Calculated properties

## monoclinic GaAl7N8 (#8), Re_Al defect, an ordered alloy, on the 4b site with 4 N neighbours at a mean 1.89 Å, with the pure elements as reservoirs
r2SCAN with HSE06 band edges results
remark: not checked against measurements
midgap formation energy: 6.59 eV
energetically most favorable charge state, Fermi level halfway between VBM and CBM: 1 e

## zinc-blende CdTe (F-43m), interstitial Mg, with the pure elements as reservoirs
HSE06 results
remark: a lower state may be missing; not checked against measurements
midgap formation energy: -0.18 eV
energetically most favorable charge state, Fermi level halfway between VBM and CBM: 2 e
ΔEf(q = +2) with the Fermi energy at the VBM: -1.75 eV

## Al2SbAs (P-4m2), Si on As's site, an ordered alloy, with the pure elements as reservoirs
HSE06 results
remark: not checked against measurements
midgap formation energy: 1.73 eV
energetically most favorable charge state, Fermi level halfway between VBM and CBM: -1 e
ΔEf(q = 0) with the Fermi energy at the VBM: 2.21 eV
ΔEf(q = -1) with the Fermi energy at the VBM: 2.40 eV

## rhombohedral Bi2Te3 (R-3m), Pt on Bi's site, with the pure elements as reservoirs
rev-vdW-DF2 with HSE06 band edges results
remark: not checked against measurements
midgap formation energy: 0.81 eV
energetically most favorable charge state, Fermi level halfway between VBM and CBM: 1 e

## PbZrO3 (Pbam), interstitial H, with the pure elements as reservoirs
rev-vdW-DF2 with HSE06 band edges results
remark: a lower state may be missing; not checked against measurements
midgap formation energy: 0.15 eV
energetically most favorable charge state, Fermi level halfway between VBM and CBM: 1 e

## MgZn7Se8 (F-43m), Pd on Zn's site, an ordered alloy, on the 4b site with 4 Se neighbours at a mean 2.47 Å, with the pure elements as reservoirs
rev-vdW-DF2 with HSE06 band edges results
remark: not checked against measurements
midgap formation energy: 2.50 eV
energetically most favorable charge state, Fermi level halfway between VBM and CBM: 0.00 e

## cubic GaAl3P4 (#215), Sn_Al defect, an ordered alloy, with the pure elements as reservoirs
r2SCAN with HSE06 band edges results
remark: not checked against measurements
midgap formation energy: 1.45 eV
energetically most favorable charge state, Fermi level halfway between VBM and CBM: 1 e

## ζ-niobium(V) oxide, Ni_i defect, with the pure elements as reservoirs
rev-vdW-DF2 with HSE06 band edges results
remark: a lower state may be missing; not checked against measurements
midgap formation energy: -0.78 eV
energetically most favorable charge state, Fermi level halfway between VBM and CBM: 2 e

## ferroelectric SBT, P_Bi defect, with the pure elements as reservoirs
HSE06 results
remark: not checked against measurements
midgap formation energy: -3.11 eV
energetically most favorable charge state, Fermi level halfway between VBM and CBM: 2 e
ΔEf(q = +2) with the Fermi energy at the VBM: -6.87 eV
ΔEf(q = 0) with the Fermi energy at the VBM: -1.05 eV

## galena (PbS) (Fm-3m), Ta on Pb's site, with the pure elements as reservoirs
HSE06 results
remark: a hybrid suits this metal reservoir poorly; not checked against measurements
midgap formation energy: -1.08 eV
energetically most favorable charge state, Fermi level halfway between VBM and CBM: 3 e
ΔEf(q = +3) with the Fermi energy at the VBM: -2.28 eV

## tetragonal GaAlSb2 (#115), Gd_Ga defect, an ordered alloy, with the pure elements as reservoirs
r2SCAN+rVV10 with HSE06 band edges results
remark: the guest's 4f shell is frozen; not checked against measurements
midgap formation energy: -0.15 eV
energetically most favorable charge state, Fermi level halfway between VBM and CBM: 0.00 e

## stibnite Sb2S3 (Pnma), interstitial Al, with the pure elements as reservoirs
rev-vdW-DF2 with HSE06 band edges results
remark: a lower state may be missing; not checked against measurements
midgap formation energy: -1.32 eV
energetically most favorable charge state, Fermi level halfway between VBM and CBM: 3 e

## HfZrO4 (Cmmm), Rh on Hf's site, with the pure elements as reservoirs
HSE06 results
remark: a hybrid suits this metal reservoir poorly; not checked against measurements
midgap formation energy: 8.40 eV
energetically most favorable charge state, Fermi level halfway between VBM and CBM: -1 e
ΔEf(q = +1) with the Fermi energy at the VBM: 8.38 eV
ΔEf(q = 0) with the Fermi energy at the VBM: 9.36 eV
ΔEf(q = -1) with the Fermi energy at the VBM: 11.08 eV
ΔEf(q = -2) with the Fermi energy at the VBM: 14.95 eV

## monoclinic BiSbTe3 (#10), Ir_Sb defect, an ordered alloy, with the pure elements as reservoirs
HSE06 results
remark: an unsure finite-size correction; a hybrid suits this metal reservoir poorly; not checked against measurements
midgap formation energy: -0.10 eV
energetically most favorable charge state, Fermi level halfway between VBM and CBM: 0.00 e
ΔEf(q = 0) with the Fermi energy at the VBM: -0.10 eV

## B1 lead(II) selenide, Ge_Se defect, with the pure elements as reservoirs
rev-vdW-DF2 with HSE06 band edges results
remark: not checked against measurements
midgap formation energy: 2.44 eV
energetically most favorable charge state, Fermi level halfway between VBM and CBM: -2 e

## alpha-germanium monotelluride (#160), Zn_i defect, in the growth that favours it most, with chemical potentials relative to the elements of -0.98 eV for Zn
r2SCAN+rVV10 with HSE06 band edges results
remark: a lower state may be missing; not checked against measurements
midgap formation energy: 2.41 eV